formula, system, theory, remark, result
"otherwise clean Ge(001)-2×1, strained by −1.5% in its plane", "reaction SiH2Cl* → SiHCl* + H* (decomposition of an adsorbed fragment; the group's H moves to a surface Ge atom that is three or more bonds from its site, and its Si atom bonds to a surface Ge atom that is two bonds from its site) at the two atoms of one dimer (Ge-SiH2Cl and Ge-Cl), 2.48 nm² cell", HSE06-D3(BJ)//r2SCAN+rVV10, "r2SCAN+rVV10 missed its lab check on barriers; a higher saddle may lie on the way; a lower path may exist; a state with two lone dangling bonds may have a lower, spin-polarized form; other bonds change too; the reference surface relaxed to a lower form; the surface rearranged as it relaxed", activation barrier 1.88 eV; reverse barrier 1.38 eV
low-cristobalite SiO2(101) carrying 4.9 single (Q³) SiOH groups per 100 Å², "reaction In-O-H* + TiCl4 → In-O-TiCl3* + HCl (next cycle's ligand exchange; following O-H* + InMe3 → O-InMe2* + CH4 and then O-InMe2* + H2O → O-InMe(OH)* + CH4 and then O-InMe(OH)* + H2O → O-In(OH)2* + CH4; the grafted In is bonded to one O and one OH of the surface), periodic cell with a 1.63 nm² cross section", HSE06-D3(BJ)//r2SCAN+rVV10, r2SCAN+rVV10 missed its lab check on barriers; a lower path may exist; other bonds change too; the starting surface has a lower form, activation barrier (from the adsorbed state) 1.09 eV; transition-state energy (relative to the separated reactants) -0.51 eV; reverse barrier (from the adsorbed products) 0.40 eV
diamond(100)(2×1) with a single H on every dimer atom, "etch step (*C)2(*CH)CH + H2O(g) → (*C)(*CH)CH(OH) + *CH (H2O breaking the C-C back bond), periodic slab with a lateral area of 1.01 nm²", HSE06-D3(BJ)//r2SCAN+rVV10 with a ωB97M-V cluster correction, r2SCAN+rVV10 missed its lab check on barriers, activation barrier (from the adsorbed state) 5.60 eV; transition-state energy (relative to the separated reactants) 5.50 eV; reverse barrier 1.92 eV; overall barrier (largest rise from any state to a later one) 5.60 eV
pristine GaP(110) surface, "etch step COF2(g) → COF (on 1 P) + F (on 1 Ga) (COF2 breaking its C-F bond), lateral cell area of 1.25 nm²", HSE06-D3(BJ)//r2SCAN+rVV10, not checked against measurements; the path starts from an adduct; the saddle covers only a later part of the step, activation barrier (from the adsorbed state) 0.18 eV; transition-state energy (relative to the separated reactants) -0.42 eV; overall barrier (largest rise from any state to a later one) 0.18 eV
"Si(100)(2×1)-F, one F atop each dimer atom", "etch step F(g) → F (on the site's own Sn), with none of the surface's bonds parted (the first reaction of F• near the Sn-Si back bond of (*Si)2SnF2; once the site has reacted with 1 F2; Sn in place of the reacting Si atom), lateral cell area of 1.18 nm²", HSE06-D3(BJ)//r2SCAN+rVV10, this method missed its lab check on barriers; a barrierless path may exist; another bond may react more easily; its electronic state is in doubt; semilocal DFT tends to lower or remove radicals' barriers; the etchant has already bound at the start; the saddle may be that of another motion, activation barrier (from the start of the path) 0.09 eV; transition-state energy (relative to the separated reactants) -2.54 eV
vitreous La2Hf2O7, "reaction La-O + NH3 → La-NH2 + H-O of one molecule with one La-O bond, single 2.41 Å La–O bond, a low-TS, low-product choice, attacked La linked to 6 O, leaving O linked to 1 Hf and 2 La at angles of 86° and 117° to the bond", PBE0-D3(BJ) on r2SCAN+rVV10 geometries, "barely checked against measurements; a learned potential made the glass; other bonds change too; probably about 0.2 eV too low, to judge by coupled cluster on molecules; the search is unsure in glasses with a metal; next to no barrier is left with zero-point energy", activation barrier (from the molecule's lowest state beside the bond) 0.16 eV
β-Si3N4(0001) with NH2 and NH coverages of 6.0 and 6.0 nm⁻², "etch step (*N)2(*NH)GeF + HF(g) + H2O(g) → (*N)2GeF2···*NH2 + H2O(g) (HF adding across the Ge-N back bond (to *NH), with H2O as the proton's relay; Ge in place of the reacting Si atom), periodic slab with a lateral area of 1.50 nm²", HSE06-D3(BJ)//r2SCAN+rVV10, r2SCAN+rVV10 missed its lab check on barriers; a proton is already shared or passed in the adsorbed state, "activation barrier (from the adsorbed state) 1.26 eV; overall barrier (largest rise from any state to a later one, desorption included) 1.26 eV"
pristine amorphous Al2O3 surface, "ligand transfer O* + COCl2 → O-COCl* + Cl*, which hands Cl to a top Al atom (originally bonded to 3 O), lateral cell area of 1.11 nm²", r2SCAN+rVV10, not checked against measurements; a higher saddle may lie on the way; one patch of a glass that a learned potential made; the ligand ends on another atom; the saddle covers only a later part of the step, activation barrier (from the adsorbed state) 0.52 eV; transition-state energy (relative to the separated reactants) -1.04 eV
F-terminated Si0.5Ge0.5(100)-(2×1) surface with one F per dimer atom, "etch step (*Ge)2(*SiF)GeF + HF(g) → (*Ge)2GeF2 + *SiHF (HF breaking the Ge-Si dimer bond), lateral cell area of 1.22 nm²", r2SCAN+rVV10, this method missed its lab check on barriers; one random arrangement of the alloy, activation barrier (from the adsorbed state) 1.69 eV
otherwise bare GaSb(110), "reaction Cl* + H* → HCl(g) (recombinative desorption) at two bonded surface atoms (Ga-Cl and Sb-H), 1.58 nm² slab cell", r2SCAN+rVV10, this method missed its lab check on barriers, activation barrier 1.28 eV; reverse barrier (from the adsorbed products) 0.43 eV
GaN(0001) with 75 % F coverage relative to top-layer Ga, "ligand transfer F* + SiCl2(CH3)2 → Cl* + SiFCl(CH3)2, which hands Cl to a top Ga atom (originally bonded to 3 N and 3 F), lateral cell area of 1.40 nm²", RPBE//r2SCAN+rVV10, r2SCAN+rVV10 missed its lab check on barriers; a higher saddle may lie on the way; other bonds change too; the polar slab has an unscreened field, "activation barrier (from the adsorbed state) 0.37 eV; transition-state energy (relative to the separated reactants) 0.23 eV; reverse barrier (from the adsorbed products) 0.92 eV; overall barrier (largest rise from any state to a later one, desorption included) 0.37 eV"
pristine InAs(110) surface, "etch step (*As)2(*AsCl)InCl → the surface without it + InCl(g) (InCl leaving; once the site has reacted with 1 Cl2), lateral cell area of 1.57 nm²", HSE06-D3(BJ)//r2SCAN+rVV10, not checked against measurements; it's only for a move to another site; other bonds change too; the saddle covers only part of the step; the saddle may be that of another motion, "activation barrier 2.29 eV; reverse barrier (from the adsorbed products) 0.64 eV; overall barrier (largest rise from any state to a later one, desorption included) 2.78 eV"
"amorphous Si2N2O with 1.7 NH2, 3.4 OH and 3.4 NH per nm²", "etch step (*O)Si(OH)3 + H2O(g) → *OH + Si(OH)4(g) (H2O breaking the last Si-O back bond, with a neighbouring group of the surface as the proton's relay; once the site has reacted with 2 H2O), at the Si that starts bonded to O at 1.62, O at 1.63, O at 1.63 and O at 1.68 Å, whose 1.68 Å bond breaks, 1.18 nm² cell", RPBE//r2SCAN+rVV10, "r2SCAN+rVV10 missed its lab check on barriers; a barrierless path may exist; a higher saddle may lie on the way; its edge-sharing tetrahedra may be unusually reactive; one patch of a glass that a learned potential made; one site of one small amorphous model; the saddle covers only a later part of the step; the surface is metastable, as it has a lower form", activation barrier (from the adsorbed state) 0.78 eV; transition-state energy (relative to the separated reactants) 0.38 eV
otherwise clean InP(110), "reaction AsH2C(CH3)3(g) + CH3* → AsHC(CH3)3* + CH4(g) (exchange with a surface group; the molecule's H atom bonds to the surface group's C atom, and the rest of the molecule stays on the surface) at a surface In atom, a neighbouring P bears H, 1.47 nm² cell", rev-vdW-DF2//r2SCAN+rVV10, not checked against measurements, activation barrier (from the adsorbed state) 1.01 eV; transition-state energy (relative to the separated reactants) 0.11 eV; reverse barrier (from the adsorbed products) 1.39 eV
otherwise clean GaAs(110), "reaction AsH3(g) + CH3* → AsH2* + CH4(g) (exchange with a surface group; the molecule's H atom bonds to the surface group's C atom, and the rest of the molecule stays on the surface) at a surface Ga atom, a neighbouring As bears H, 1.35 nm² cell", HSE06-D3(BJ)//r2SCAN+rVV10, not checked against measurements, activation barrier (from the adsorbed state) 1.06 eV; transition-state energy (relative to the separated reactants) 0.15 eV; reverse barrier (from the adsorbed products) 1.45 eV
bare Ta(110), "reaction SiH3(NiPr2) → SiH3* + NiPr2* (dissociative adsorption), 1.23 nm² cell", RPBE//r2SCAN+rVV10, r2SCAN+rVV10 missed its lab check on barriers; a barrierless path may exist; a lower path may exist, activation barrier (from the adsorbed state) 0.20 eV; transition-state energy (relative to the separated reactants) -0.61 eV